At the r2SCAN+rVV10 level, LiInNpCl6 in P-31c shows an effective density of valence states at 300 K of 2.5e+19 per cm³, a distance to the next valence band of its spin of 0.12 eV and a distance to the valence top of the other spin of 0.05 eV.
At the DFT-r2SCAN level, CsNpO6Pu in C2/m, No. 12 shows an effective density of valence states at 300 K of 2.4e+20 per cm³, a distance to the next valence band of its spin of 0.00 eV and a distance to the valence top of the other spin of 0.17 eV.
According to DFT-r2SCAN, Hg2IrF8 in C2/m has an effective density of valence states at 300 K of 6e+20 per cm³, a distance to the next valence band of its spin of 0.26 eV and a distance to the valence top of the other spin of 0.29 eV.
At the r2SCAN+U+rVV10 level, Cl6CrCsV in P312, No. 149 shows an effective density of valence states at 300 K of 1.7e+21 per cm³, a distance to the next valence band of its spin of 0.00 eV and a distance to the valence top of the other spin of 2.32 eV.
At the r2SCAN+U+rVV10 level, NiRe2O8·4H2O in P-1, No. 2 shows an effective density of valence states at 300 K of 8.4e+20 per cm³, a distance to the next valence band of its spin of 0.24 eV and a distance to the valence top of the other spin of 0.36 eV.
According to DFT-r2SCAN, O2S22Sr6V9 in P-1, No. 2 has an effective density of valence states at 300 K of 2e+20 per cm³, a distance to the next valence band of its spin of 0.02 eV and a distance to the valence top of the other spin of 0.27 eV.
At the r2SCAN+U level, O8P2Rb2U in P-3, No. 147 shows an effective density of valence states at 300 K of 1.2e+21 per cm³, a distance to the next valence band of its spin of 0.18 eV and a distance to the valence top of the other spin of 1.99 eV.
At the r2SCAN+rVV10 level, As2F12Ra in P1, No. 1 shows an effective density of valence states at 300 K of 5.1e+21 per cm³ and a distance to the next valence band of 0.01 eV.
At the r2SCAN+rVV10 level, Eu2I6Pb in R-3m, No. 166 shows an effective density of valence states at 300 K of 1e+21 per cm³, a distance to the next valence band of its spin of 0.00 eV and a distance to the valence top of the other spin of 2.37 eV.
At the r2SCAN+U level, ScAlV2O6 in P1 shows an effective density of valence states at 300 K of 5.6e+20 per cm³, a distance to the next valence band of its spin of 0.07 eV and a distance to the valence top of the other spin of 2.41 eV.
At the r2SCAN+U+rVV10 level, BaCl6CrCs in P312, No. 149 shows an effective density of valence states at 300 K of 7.2e+20 per cm³, a distance to the next valence band of its spin of 0.00 eV and a distance to the valence top of the other spin of 0.15 eV.
According to r2SCAN+U+rVV10, Br4Cs2I2V in I4/mmm, No. 139 has an effective density of valence states at 300 K of 7.6e+19 per cm³, a distance to the next valence band of its spin of 0.00 eV and a distance to the valence top of the other spin of 0.00 eV.
At the r2SCAN+U level, CsMnO12P4 in P21, No. 4 shows an effective density of valence states at 300 K of 3.6e+20 per cm³, a distance to the next valence band of its spin of 0.00 eV and a distance to the valence top of the other spin of 0.63 eV.
At the r2SCAN+U level, Y2Mo2O7 in I41/a shows an effective density of valence states at 300 K of 1.8e+20 per cm³, a distance to the next valence band of its spin of 0.04 eV and a distance to the valence top of the other spin of 1.97 eV.
According to r2SCAN+U, Cr3Mn3O16V2 in P1, No. 1 has an effective density of valence states at 300 K of 6.4e+20 per cm³, a distance to the next valence band of its spin of 0.04 eV and a distance to the valence top of the other spin of 1.28 eV.
According to r2SCAN+rVV10, Na3PuBr7 in Cm has an effective density of valence states at 300 K of 2.5e+20 per cm³, a distance to the next valence band of its spin of 0.32 eV and a distance to the valence top of the other spin of 0.08 eV.